First-principles data

1. triclinic Hf5O24Sn7 (P1, #1), hydrogen at an interstitial site (H_i): the study of a defect in DD-RSH-CAM (with r2SCAN+rVV10's lattice and size correction) depth of the hydrogen interstitial donor level below the conduction band edge, from DD-RSH-CAM 0.27 eV, DD-RSH-CAM acceptor transition level of the defect relative to the valence band maximum 5.85 eV, distance of the deepest charge transition level from the closer band edge, calculated with DD-RSH-CAM 0.27 eV, H⁺ interstitial formation energy for EF at the top of the valence band (DD-RSH-CAM, chemical potential set by H2 gas) -3.55 eV
2. orthorhombic GeOs2Si2(0 2 1) surface (Pbcn, #60): r2SCAN specific surface energy 2.0 J/m^2